1. Fr1 Mn1 P1 [P4/nmm, tetragonal]: r2SCAN+rVV10 in-plane electron effective mass m*_ab 0.30 m₀, conduction-band effective mass along c 0.52 m₀
2. chromium metaphosphate [Cc, monoclinic]: r2SCAN+U conduction-band effective mass 18° off the bc-plane normal 6.3 m₀, effective mass of electrons along the crystallographic b axis 18 m₀, electron mass 18° off the c-axis 18 m₀
3. Cs3TcF7 [P4/mbm]: r2SCAN conduction-band effective mass along c 30 m₀
4. Ag1 Cl6 Cs1 Pu1 [P-31c, trigonal]: r2SCAN+rVV10 in-plane electron effective mass m*_ab 40 m₀
5. H2 Hf1 Se1 [R3m, rhombohedral]: r2SCAN in-plane electron effective mass m*_ab 0.39 m₀, conduction-band effective mass along c 0.56 m₀
6. C9H16B10O [P-1]: r2SCAN+rVV10 electron effective mass at 9° from the b axis 4.7 m₀, conduction-band effective mass 12° off the bc-plane normal 11 m₀
7. Cl4 Re1 S1 Te1 [I-4, tetragonal]: r2SCAN+rVV10 in-plane electron effective mass m*_ab 15 m₀, conduction-band effective mass along c 12 m₀
8. Cs1 H3 Rb2 [P-3m1, trigonal]: r2SCAN+rVV10 in-plane electron effective mass m*_ab 0.46 m₀, conduction-band effective mass along c 0.68 m₀
9. Ba3Y2MoO9 [C2/c]: r2SCAN m_e* (7° from [100]) 1.0 m₀, effective mass of electrons along the crystallographic b axis 1.8 m₀, electron m* at 7° relative to the a–b plane normal 3.4 m₀
10. C5H5BBrF4N [C2/c, monoclinic]: r2SCAN+rVV10 m_e* (6° from [100]) 1.4 m₀, electron m* at 6° relative to the a–b plane normal 12 m₀
11. cadmium telluride [Pbca, orthorhombic]: r2SCAN+rVV10 conduction-band effective mass along c 0.12 m₀, m_e*[100] 0.14 m₀, effective mass of electrons along the crystallographic b axis 0.14 m₀; vs lab value: CdTe (F-43m): electron mass = 0.1 m_e (298 K); CdTe (zincblende, F-43m): electron mass = 0.11 m_e (300 K)
12. Ba3AlHO4 [Pnma]: r2SCAN m_e*[100] 1.9 m₀, conduction-band effective mass along c 2.1 m₀, effective mass of electrons along the crystallographic b axis 2.3 m₀